DFT results

Sr2SiGeH12 (space group R-3m), +2.4% (0001) biaxial strain, out-of-plane dimension fixed by GLLB-SC → orientationally averaged effective hole mass (harmonic average) 1.075 m_e
BaSc2HfO6 (space group P4/mmm), keeping the BaAl2HfO6 lattice by mBJ (remark: doubtful) → orientationally averaged effective hole mass (harmonic average) 1.074 m_e
Ba2ZnO3 (space group Immm), under uniaxial strain of +2% in the [100] direction by PBEsol+D3(BJ) → orientationally averaged effective hole mass (harmonic average) 1.405 m_e, strain energy per atom 2.132 meV/atom, uniaxial stress σ (positive in tension) 2.006 GPa
YTiNO2 (space group I2_12_12_1) by PBEsol → orientationally averaged effective hole mass (harmonic average) 0.853 m_e, polycrystalline shear modulus in the Voigt-Reuss-Hill approximation 99.40 GPa, Hill Young's modulus EH 256.0 GPa, Poisson's ratio from the Hill-averaged bulk and shear moduli 0.288, polycrystalline longitudinal elastic wave velocity vl 7.888 km s⁻¹
CaMg2CdSe4 (space group Fmmm) by r2SCAN (remark: doubtful) → orientationally averaged effective hole mass (harmonic average) 0.482 m_e
HfTi3O8 (space group Cm), -1% isotropic strain within the (001) plane by PBEsol → orientationally averaged effective hole mass (harmonic average) 2.947 m_e, strain energy per atom 2.181 meV/atom, average in-plane stress (tensile positive) -2.663 GPa
InScN2 (space group P-3m1) by HSE06 (remark: doubtful) → orientationally averaged effective hole mass (harmonic average) 0.351 m_e
CdMnSe2 (space group Cm) by vdW-DF-cx+U → orientationally averaged effective hole mass (harmonic average) 0.326 m_e, largest atomic spin magnetic moment 4.569 μ_B
CH7N7O4 (space group Pc), +1.5% biaxial strain in the (001) plane, other dimensions held by r²SCAN+D3(BJ) (remark: doubtful) → orientationally averaged effective hole mass (harmonic average) 5.108 m_e
alpha-Li3N, +2.4% (0001) biaxial strain, out-of-plane dimension fixed by TASK → orientationally averaged effective hole mass (harmonic average) 1.438 m_e
AgCdPS4 (space group I-4) by PBEsol → orientationally averaged effective hole mass (harmonic average) 0.742 m_e, polycrystalline shear modulus in the Voigt-Reuss-Hill approximation 12.19 GPa, Hill Young's modulus EH 32.71 GPa, elastic stiffness coefficient c11 45.37 GPa, elastic stiffness coefficient c12 21.84 GPa
Ba5N2SeS (space group Cm) by HLE17 (remark: doubtful) → orientationally averaged effective hole mass (harmonic average) 2.318 m_e
C4H6I2N2Zn (space group Cmcm), under 4 GPa by HSE06+D3(BJ) (remark: doubtful) → orientationally averaged effective hole mass (harmonic average) 0.682 m_e
MgIn2HfO6 (space group R-3), under uniaxial strain of -0.5% in the [1-100] direction by PBEsol (remark: doubtful) → orientationally averaged effective hole mass (harmonic average) 1.627 m_e
InGaSSe (space group Pmn2_1), +1% isotropic strain within the (001) plane by PBEsol (remark: doubtful: it relaxed to a cell whose proportions differ from the given one's by over 8%) → orientationally averaged effective hole mass (harmonic average) 0.464 m_e, strain energy per atom 0.665 meV/atom, average in-plane stress (tensile positive) 0.647 GPa
C10H10F6IN2P (space group C2/m), -1% isotropic strain within the (100) plane by LDA → orientationally averaged effective hole mass (harmonic average) 1.666 m_e
C10H6B2F4N4 (space group C2/m), under 4 GPa by r²SCAN+D3(BJ) (remark: doubtful) → orientationally averaged effective hole mass (harmonic average) 4.174 m_e
Cs2TlAlCl6 (space group Fm-3m), +1.5% biaxial strain in the (111) plane, other dimensions held by GLLB-SC → orientationally averaged effective hole mass (harmonic average) 1.593 m_e
C4OS5 (space group Pc), at 2 GPa by LDA → orientationally averaged effective hole mass (harmonic average) 1.585 m_e
MgHgZnS3 (space group P3m1) by r2SCAN → orientationally averaged effective hole mass (harmonic average) 0.422 m_e
Cd3BeSSe3 (space group P3m1) by PBEsol → orientationally averaged effective hole mass (harmonic average) 0.245 m_e, elastic stiffness coefficient c11 56.04 GPa, elastic stiffness coefficient c12 54.78 GPa, elastic stiffness coefficient c13 43.41 GPa, elastic stiffness coefficient c33 120.0 GPa
Lu2CrAlO6 (space group P4/mmm) by mTASK (remark: not the ground state) → orientationally averaged effective hole mass (harmonic average) 1.582 m_e, largest atomic spin magnetic moment 2.905 μ_B
Mg3CdZn2Se6 (space group Cm) by r2SCAN → orientationally averaged effective hole mass (harmonic average) 0.521 m_e
KFeF6 (space group R-3) by WC (remark: doubtful) → orientationally averaged effective hole mass (harmonic average) 4.861 m_e
C10H8Br2Cl2N2Pd (space group P-1), at 1 GPa by LDA (remark: doubtful) → orientationally averaged effective hole mass (harmonic average) 3.408 m_e
MgCdZn4S2Se4 (space group P1) by PBEsol → orientationally averaged effective hole mass (harmonic average) 0.303 m_e
ZrTiGe2O8 (space group I-4), +2.4% biaxial strain in the (001) plane by PBEsol → orientationally averaged effective hole mass (harmonic average) 0.973 m_e, strain energy per atom 16.30 meV/atom, average in-plane stress (tensile positive) 10.65 GPa
Ga3Al2P4As (space group R3m), +0.5% isotropic strain within the (0001) plane by PBEsol → orientationally averaged effective hole mass (harmonic average) 0.233 m_e, strain energy per atom 0.536 meV/atom, average in-plane stress (tensile positive) 0.919 GPa
SrPdAs2O6 (space group R3m) by LDA (remark: doubtful) → orientationally averaged effective hole mass (harmonic average) 4.849 m_e
TlHBr2 (space group I4/mcm) by PBEsol → orientationally averaged effective hole mass (harmonic average) 0.513 m_e, polycrystalline shear modulus in the Voigt-Reuss-Hill approximation 7.19 GPa, Hill Young's modulus EH 19.08 GPa, elastic stiffness coefficient c11 31.24 GPa, elastic stiffness coefficient c12 18.98 GPa
C10H4Cl2N4Se4 (space group P2_1/c) by HSE06+D3 (remark: doubtful) → orientationally averaged effective hole mass (harmonic average) 2.045 m_e
Sr2NaAuO4 (space group P4/mmm) by MS-PBEl → orientationally averaged effective hole mass (harmonic average) 1.417 m_e